Task: estimate the r2SCAN result for ilmenite CdSnO3 [R-3].
Answer: calculated bandgap energy 1.80 eV
Experimentally, CdSnO3 (R-3) has a band gap of 3.07 eV (ilmenite).

Task: estimate the r2SCAN result for the (100) surface plane of tetragonal Ga2 Mg1 Zr2 [#127].
Answer: E_surf 1.66 J m-2

Q: What does r2SCAN give for orthorhombic discandium trisulfide (Sc₂S₃) [#70] (remark: without LO-TO splitting)?
A: The ω_max(Γ) is 376 cm⁻¹.

Q: What does r2SCAN give for trigonal Ba5 O14 V5 [#164]?
A: The formation enthalpy is -2.98 eV/atom.

Q: What does r2SCAN give for Pb2(BO3)Br [P321]?
A: The volume is 20.9 Å³ per atom.

Task: estimate the r2SCAN result for orthorhombic Ga1 Sb1 Ti6 [#38].
Answer: volume 17.1 Å³ per atom

Q: What does r2SCAN give for tetragonal Co1 La1 N1 Si1 [#129]?
A: The formation enthalpy is -0.56 eV/atom.

Q: What does G₀W₀@r2SCAN give for trigonal Ge2 O6 Zr1 [#162]?
A: The calculated lowest direct QP bandgap (G0W0, before subtracting the exciton binding energy) is 6.14 eV.